Computed values

Task: estimate the DFT (r2SCAN) result for InAlO3 in P63/mmc.
Answer: V/N 10.9 Å3/atom

Q: What does r²SCAN+rVV10 give for Ba3Pb4Te7 in R3?
A: The E_f is -1.16 eV/atom.

Task: estimate the r²SCAN+D4 result for AlOCl in Pmmn.
Answer: E_exfol 12.1 meV/Å^2

Q: What does r²SCAN+U give for LiGdW2O8 in I-4?
A: The theoretical smallest direct gap is 4.46 eV.

Task: estimate the DFT (r2SCAN) result for Fe6CN in P312.
Answer: E_f 0.06 eV/atom

Task: estimate the DFT (r2SCAN) result for WMo(PO4)2 in Cm.
Answer: theoretical density 5.89 g/cc, decomposition energy ΔEd (compound minus competing phases) 143 meV/atom and cohesive energy Ec 5.64 eV/atom

Task: estimate the r²SCAN+rVV10 result for Cs2AgAu in Fm-3m.
Answer: theoretical density 6.14 g/cc, decomposition energy ΔEd (compound minus competing phases) 85 meV/atom and cohesive energy Ec 2.22 eV/atom

Task: estimate the DFT (r2SCAN) result for LaTcO2N in Pmc21.
Answer: V/N 12.6 Å3/atom

Q: What does DFT (r2SCAN) give for SrP2O6 in Fdd2?
A: The ε∞ (r2SCAN) is 2.40.

Task: estimate the HSEsol result for RbAgHgTe2 in P3m1.
Answer: theoretical density 6.48 g/cc and decomposition energy ΔEd (compound minus competing phases) 24 meV/atom

Task: estimate the DFT (r2SCAN) result for La2CdAl3 in Pmma.
Answer: E_f -0.49 eV/atom

Task: estimate the r²SCAN+U result for FeNbI6 in C2.
Answer: theoretical density 4.82 g/cc and decomposition energy ΔEd (compound minus competing phases) 17 meV/atom

Q: What does DFT (r2SCAN) give for Sc2Au in Pnma?
A: The magnetic moment per atom is 0.00 μ_B/atom.

Q: What does DFT-PBE give for Cr3BC in Cmcm?
A: The shear modulus of elasticity is 168 GPa and the Young's modulus is 423 GPa.

Q: What does DFT (r2SCAN) give for SnV3N3 in R-3c?
A: The E_f is -0.61 eV/atom.

Q: What does DFT-PBE give for Li2NiSb in F-43m?
A: The E_f is -0.46 eV/atom.